Simulation summary

Q: What does r2SCAN+SOC give for Nb4N5 (I4/m)?
A: The calculated band-gap energy is 0.00 eV.

Q: What does r2SCAN give for a film with its surfaces parallel to the (010) planes of HgMgS2 (thickness ≈ 9 Å, indices referred to the ordered cell)?
A: The calculated band-gap energy is 1.90 eV.

Q: What does HSE06 give for W2VGe3Si3 (I4mm, No. 107)?
A: The calculated band-gap energy is 0.00 eV.

Task: estimate the MS-PBEl result for the (001) surface of YbAu3 (Pmmn) (15.6 Å film) (remark: 4f levels left out).
Answer: calculated band-gap energy 0.00 eV